DFT results

| Compound | Space group | System | Method | Remark | Result |
|---|---|---|---|---|---|
| polar orthorhombic hafnia | Pca21, orthorhombic | nearest-neighbor Sr_Hf–F_O pair, lowest formation energy configuration for each q | HSE06 hybrid DFT | not checked against measurements | lowest principal value of the elastic dipole tensor for q = -3, EF = E_VBM (positive = expansive) 14.2 eV; middle eigenvalue of the elastic dipole tensor, charge state -3, EF at the valence band maximum (positive for lattice expansion) 21.2 eV; highest principal component of the elastic dipole tensor, P_max (charge state -3, Fermi level at the valence band maximum, positive for expansion of the host) 33.0 eV |
| α-Al2O3 | R-3c | Cl on O's site next to Si on Al's site, in its lowest form at each charge | r2SCAN meta-GGA | the supercell may bias an open shell's anisotropy; not checked against measurements | lowest principal value of the elastic dipole tensor for q = -1, EF = E_VBM (positive = expansive) 22.4 eV; middle eigenvalue of the elastic dipole tensor, charge state -1, EF at the valence band maximum (positive for lattice expansion) 38.1 eV; highest principal component of the elastic dipole tensor, P_max (charge state -1, Fermi level at the valence band maximum, positive for expansion of the host) 49.3 eV |